Calculated properties

Within transition-state theory on ωB97M-V//r2SCAN+rVV10, the reaction Si-H* + Ru(chd)(CO)3 → Si-Ru(CO)3(chd·H)* (Ru(chd)(CO)3 = tricarbonyl(1,3-cyclohexadiene)ruthenium) on H-terminated Si(100)-(2×1), one H per surface dimer atom (1.18 nm² cell, gas at 10 Pa) (remark: r2SCAN+rVV10 missed its lab check on sticking probabilities; the product can fall back, so it assumes a further step that takes 1 s; the saddle may be that of another motion; with estimated vibrations) is found to have a log₁₀ of the net reaction rate per surface site (s⁻¹) at 150 °C, side reactions ignored of -11.7, a log₁₀ of the net reaction rate per surface site (s⁻¹) at 250 °C, side reactions ignored of -10.4, a log₁₀ of the net reaction rate per surface site (s⁻¹) at 350 °C, side reactions ignored of -10.8 and a log₁₀ of the net reaction rate per surface site (s⁻¹) at 450 °C, side reactions ignored of -11.2.
gaseous NbFCl (name: chlorofluoroniobium) was studied in ωB97M-V//ωB97X-D3(BJ) (remark: a ground state's spin is unsure), where its change in anion energy upon geometry optimization from the neutral structure equals -0.07 eV.
The band of the twist of NH2 bonded to Hf and Si (mixed with the wag of NH2 bonded to Hf and Si; the lower in wavenumber of 2 such; one mode per cell) at the reacting site after the step N-H* + HfCl4 → N-HfCl3* + HCl on α-cristobalite SiO$_{2}$(101) surface with 4.9 NH$_{2}$/nm² (1.6 nm² cell) was studied in HSE06-D3(BJ) (remark: not checked against measurements; one of several forms of this termination; the product may have lower forms), where its absolute IR intensity A per cell (E-field perpendicular to the surface) equals 55 km/mol.
Within HSE06 on r2SCAN geometries, the undissociated 60° dislocation in AlP [#216] (Burgers vector 1/2⟨110⟩, line along ⟨110⟩, glide plane (111), core structure: shuffle set, with a fivefold column, dipole array with cores 18 Å apart) (remark: this method missed its lab check) is found to have a HOMO position above bulk E$_{v}$, both cores considered, bulk bandgap 2.28 eV of 0.87 eV and an energy of the lowest empty state with respect to the top of the bulk valence band, taken over both cores, at a bulk energy gap of 2.28 eV of 1.37 eV.
the gas-phase dissociative electron attachment e⁻ + Mo(tBu)F5 → MoF5⁻ + tBu was studied in PBE0-D3(BJ)//ωB97X-D3(BJ) (remark: not checked against measurements), where its minimum energy thermochemically required for the reaction at 0 K equals -2.32 eV.
Within PBEsol, wurtzite AlN with Ca on 8.33% of the cation sites and Ti on 8.33% of the cation sites ((0001) film at -3% biaxial strain, one quasi-random Al40Ca4Ti4N48 cell, single domain) (remark: the same calculation in r2SCAN+rVV10 missed its lab check) is found to have a substrate-clamped piezoelectric constant d$_{33}$,f in the out-of-plane direction of 3.24 pm/V.
Within ωB97M(2)//PBE0-D3(BJ), the gas-phase reaction Sc(nPr)3 → ScH(nPr)2 + propene (remark: not checked against measurements; the saddle lies below the separated products) is found to have a ΔH^‡(298 K), single step of 77.4 kJ/mol.
Within B3LYP-D4/C-PCM, aqueous Si-Ge scission with HF$_{2}$⁻ as the etching species (SiF$_{3}$-GeH$_{3}$ cluster for SiGe) (3 further explicit waters, etchant at 1 mol/L, associative path) (remark: this method missed its lab check; ωB97M-V's barriers for Ge and SiGe are far above those from measured etch rates) is found to have a free-energy increase ΔG at 25 °C between the two states identified by ωB97M-V as setting the barrier of 55.5 kJ/mol.
Si-Si bond oxidation by H$_{2}$O$_{2}$ in water (silicon cluster model SiH$_{2}$(OH)-Si(OH)$_{3}$) (3 further explicit waters, etchant at 1 mol/L, multistep oxidation) was studied in r2SCAN-D4/SMD//B3LYP-D4 (remark: this method missed its lab check), where its reactant-complex free energy at 25 °C, referenced to the free reactants equals 5.1 kJ/mol, its ΔG of the adduct intermediate with respect to the separate reactants at 25 °C equals 60.5 kJ/mol, its Gibbs free energy of TS2 (Si–O formation, Si–Si and O–O cleavage, H transfer) relative to the separated reactants at 25 °C equals 47.7 kJ/mol and its free energy of the product complex with respect to the isolated reactants at 25 °C equals -575.9 kJ/mol.
Within HSE06, interstitial Au in diamond-cubic Ge [Fd-3m] (with the pure elements as reservoirs) (remark: an unsure finite-size correction; a lower state may be missing; not checked against measurements) is found to have a ΔH$_{f}$ (E$_{F}$ = E$_{VBM}$ + E$_{g}$/2) of 2.73 eV, a preferred defect charge q with the electron chemical potential at mid-gap of 1 e and an energy of formation for net charge +1 with the electron chemical potential at the VBM of 2.35 eV.
Lu-doped zinc-blende GaN (41.7% of cations replaced) (stress-free, one quasi-random Ga28Lu20N48 cell) was studied in r2SCAN+rVV10, where its ECN(Ga) equals 4.0, its average bond length of Ga equals 1.977 angstrom, its ECN(Lu) equals 4.0, its average bond length of Lu equals 2.168 angstrom, its ECN(N) equals 3.8 and its average bond length of N equals 2.034 angstrom.
RP-structured Ba$_{3}$Zr$_{2}$O$_{7}$ (stress-free, space group Cmcm, the ideal Ruddlesden-Popper cell's axes a ≤ b) was studied in PBEsol (remark: the same calculation in r2SCAN+rVV10 missed its lab check; functionals give different space groups), where its wavenumber of the soft transverse optical phonon polarised along a equals 94 cm^-1, its frequency of the soft mode polarized along b equals 94 cm^-1, its soft-mode frequency along the c axis equals 125 cm^-1, its relative weight of the soft mode in the phonon part of the permittivity (E ∥ a) equals 0.29, its soft-mode share of the b-axis lattice permittivity equals 0.29 and its soft-mode share of the c-axis lattice permittivity equals 0.12.
Within harmonic transition-state theory on RPBE//rev-vdW-DF2, *CH$_{3}$CH$_{2}$OH + *O → *CH$_{3}$CH$_{2}$O + *OH on W(110) (remark: a lower minimum lies just before the saddle) is found to have a log10 of the forward rate coefficient in s⁻¹ per surface site at 200 °C, for unit coverages of the reactants of 8.3, a log10 of the forward rate coefficient in s⁻¹ per surface site at 300 °C, for unit coverages of the reactants of 9.0 and a log10 of the forward rate coefficient in s⁻¹ per surface site at 400 °C, for unit coverages of the reactants of 9.5.
Mo(N(CH$_{3}$)$_{2}$) adsorbed on Si-terminated Mo$_{5}$Si$_{3}$(110) was studied in optB88-vdW//rev-vdW-DF2 (remark: the same calculation in rev-vdW-DF2 missed its lab check), where its formation energy taking Mo(s), CH$_{4}$(g), NH$_{3}$(g) and H$_{2}$(g) as the reference states equals 1.71 eV.
Within r2SCAN+rVV10, H2O adsorbed on a full inhibitor layer of acetic acid (bound by AcOH + OH* → C2H3O2* + H2O; 6.7 per nm²) on amorphous HfO$_{2}$ surface with an OH density of 6.7 nm⁻² (1.19 nm² cell) (remark: this method missed its lab check on layers' densities and losses; one patch of a glass that a learned potential made) is found to have an adsorption energy for molecular (undissociated) adsorption, negative if favorable of -0.64 eV.
monoclinic β-Ga$_{2}$O$_{3}$ (C2/m) with 8.33% of the Ga atoms replaced by Ce (3.2×10²¹ cm⁻³) (periodic array of neutral dopants, site beside 6 O, at the undoped r2SCAN lattice, no spin-orbit coupling) was studied in r²SCAN (remark: the same calculation in HSE06 missed its lab check; dopant states pin the Fermi level, so the carrier count is an estimate), where its a-axis optical mass m*$_{opt}$ (undoped host, rigid bands, same electron concentration) equals 0.360 mₑ, its rigid-band electron optical mass along [010] of the dopant-free host at the same carrier concentration equals 0.357 mₑ and its electron optical effective mass perpendicular to both a and b from the rigid bands of the pristine host at equal carrier density equals 0.347 mₑ.
the aqueous cleavage of the Si-O bond of Si(CH(CH3)2)(OH)2-OSiH3 (a cluster model of a low-k film or a silane's monolayer) by HF with H3O⁺ (3 further explicit waters, etchant at 1 mol/L, its parts already together, associative path) was studied in r2SCAN-D4/SMD//B3LYP-D4 (remark: this method missed its lab check; in ωB97M-V/SMD it lies below a neighboring minimum, so is no barrier from that side), where its ΔG‡ of TS4 (Si–O bond scission) measured from the separated reactants at 25 °C equals 46.3 kJ/mol.
the elementary step Mo(CO)₆* + O* → Mo(CO)₅* + CO₂* on Mo(110) was studied in rev-vdW-DF2 (remark: a lower path, on which other bonds change too, may exist), where its stretched Mo-C bond length in the TS geometry (bond breaking) equals 3.30 angstrom, its d$_{TS}$(C-O), forming bond equals 1.74 angstrom, its transition-state imaginary-mode wavenumber with immobile slab atoms, sign dropped equals 382 cm^-1, its transition-state net Bader charge of the adsorbate equals -3.27 e and its ΔZPE‡ (forward) equals 0.00 eV.
A Zn atom (bonded to 4 O at 1.92 to 2.11 Å) in amorphous InGaZnO_x (In/Ga/Zn molar ratio 3/1/1) (defect-free, quenched sample 3) was studied in r²SCAN (remark: such values missed their lab check; a learned potential made the glass), where its ⁶⁷Zn NQCC (C_Q) equals -30.4 MHz and its quadrupolar asymmetry equals 0.87.
Within HSE06 + Boltzmann transport with a constant mean free path, 3R-Ta$_{2}$CS$_{2}$ [#166] (r2SCAN structure) (remark: the same calculation in r2SCAN missed its lab check; without dispersion, so weakly bound layers or chains may lie too far apart; so anisotropic that a polycrystal's value can lie far from the mean; numerically unsure, as it hardly conducts in one direction) is found to have a 295 K Hall concentration (unsigned, from the mean Hall coefficient) of 1.62 ×10²² cm⁻³.
An ordered monolayer of the amine C8H19N (R-NH2 → RNH2*, R = octyl) on clean copper (100) surface (4.51 molecules per nm², 2 per cell) was studied in optB88-vdW on rev-vdW-DF2 geometries (remark: not checked against measurements; noisy by about 0.05 eV), where its WF of the uncoated surface equals 4.83 eV.
Within one-shot HSE06 on r2SCAN+rVV10 orbitals and geometries, a free-standing Hf$_{0.5}$Zr$_{0.5}$O$_{2}$ slab (parent phase: antipolar orthorhombic Pbca, orientation: (010), cation layers: 6) (indexed on a 10.0 × 5.2 × 5.1 Å cell, Hf and Zr in alternate planes, with 2 H2O taken up on each face per 51 Å² cell) (remark: not checked against measurements; sensitive to the arrangement of H; the k-mesh can miss a band edge) is found to have a χ (from bulk CBM, face with higher E$_{vac}$) of 2.40 eV and a bulk-based EA of the surface with the lower E$_{vac}$ of 2.15 eV.
Within rev-vdW-DF2, the reaction CH3O* → CH3* + O* on Rh(211) is found to have a stretched C-O bond length in the TS geometry (bond breaking) of 1.88 angstrom, a transition-state imaginary-mode wavenumber with immobile slab atoms, sign dropped of 577 cm^-1, a transition-state net Bader charge of the adsorbate of -0.48 e and a ΔZPE‡ (forward) of -0.10 eV.
Within rev-vdW-DF2//r2SCAN+rVV10, the reaction O-H* + TiCl4 → O-TiCl3* + HCl at a full inhibitor layer of acetic acid (bound by AcOH + OH* → C2H3O2* + H2O; 4.1 per nm²), less one molecule per cell, on amorphous TiO2 with 4.1 OH per nm² (1.46 nm² cell) (remark: not checked against measurements; one patch of a glass that a learned potential made) is found to have an E$_{TS}$ − E(separated reactants) of -0.35 eV, a surface reaction barrier starting from the adsorbed state of 0.31 eV, a ΔE$_{TS}$, inhibited minus uninhibited surface, each at its best site of 0.46 eV, a reaction energy from the separated reactants to the adsorbed products of -0.72 eV and a ΔE$_{rxn}$ (separated reactants → separated products) of -0.45 eV.